When a MoTe2/MoSe2 heterobilayer is calculated with r2SCAN+rVV10 with HSE06 band edges (remark: this method failed a lab check: barrier for holes), the valence band step from MoTe2 to MoSe2 is -0.473 eV.